At the ωB97M-V//ωB97X-D3(BJ) level, gaseous Mo(cod) (name: (1,5-cyclooctadiene)molybdenum) (remark: a ground state's spin is unsure; spin-contaminated) shows a Mo 5s character of the added electron's orbital in the geometry-optimised anion of 53 %, a Mo 4d character of the added electron's orbital in the geometry-optimised anion of 22 %, a residual weight of the relaxed anion's extra-electron orbital after projecting out the occupied free-atom shells of 19 % and a root-mean-square radius of the excess electron's orbital at the optimized anion geometry of 2.7 Å. According to PBEsol ΔSCF on r²SCAN+rVV10 geometries, a C atom (in CH3Cl2Si; bonded to 3 H and Si) of reacted SiMeCl3 (split into CH3Cl2Si (on O) and Cl (with no bond to the surface)) on amorphous Al2O3 with 7.2 OH per nm² (coverage 0.90 per nm²) (remark: not checked against measurements; one small patch, and a learned potential made the glass; the surface is metastable, as it has a lower form; other products may be lower) has a core-level C 1s binding-energy shift (relative to C bonded to 3 H and Si in gaseous SiMeCl3) of -1.36 eV. According to r²SCAN+rVV10, one iridium atom on free-standing monolayer 1H-WSe<sub>2</sub> with oxygen in place of one selenium of the upper face (at the first-order saddle point of the penetration path) (remark: the saddle is unconfirmed) has a deformation energy, E<sub>def</sub>, of the 2D sheet of 5.78 eV. At the DFT (LDA) level, a 5-layer stack of WSe2 in AbA BcB CaC BcB CaC stacking (stacking notation starts at the bottom, capitals mark anions) (remark: not checked against measurements; the LDA lacks long-range dispersion) shows a layer-layer binding energy per vdW interface of 12.44 meV/Å². According to HSE06-D3(BJ)//r²SCAN+rVV10, the reaction Mo(CO)6 → Mo(CO)5* + CO at a full inhibitor layer of 2,2,6,6-tetramethyl-3,5-heptanedione (enol) (bound by Hthd + NH2* → C11H19O2* + NH3; 1.7 per nm²) on a-Si<sub>3</sub>N<sub>4</sub> with 4.3 NH<sub>2</sub>/nm² and 4.3 NH/nm² (1.16 nm² surface unit cell) (remark: not checked against measurements; from a constrained structure, not a true saddle; its edge-sharing tetrahedra may be unusually reactive; one patch of a glass that a learned potential made; the slab has a lower form) has a transition-state level, with the zero of energy at the separated reactants of 5.38 eV, an activation energy from the adsorbed state of 5.83 eV and a ΔE‡ shift of the TS level by the inhibitor (inhibited − uninhibited, best site on each) of 4.89 eV. According to DD-r²SCAN, Mo<sub>i</sub> in monoclinic hafnia (P2<sub>1</sub>/c) (ground-state structure at each charge state q) (remark: the spin is unsure; not checked against measurements) has a (+/0) thermodynamic transition level above the valence band edge of 5.00 eV, a pressure dependence of the (+1/0) level above E<sub>V</sub>, d(E<sub>T</sub> − E<sub>V</sub>)/dP of 2 meV/GPa and a pressure coefficient of E<sub>C</sub> − ε(+1/0) of 6 meV/GPa. According to DFT-r2SCAN, O<sub>i</sub> migration in palladium silicide (P-62m) (at the highest-energy saddle point for 3D diffusion, O coordinated by 1 Si and 1 Pd) (remark: rough, from a coarse k-mesh) has a relaxation volume of 15.5 Å^3. At the r²SCAN+rVV10//rev-vdW-DF2 level, the elementary step CH<sub>3</sub>O* + * → HCHO* + H* on Ru(0001) (remark: the same calculation in rev-vdW-DF2 missed its lab check) shows an activation energy (E<sub>a</sub>) relative to the adsorbed reactant state of 0.71 eV.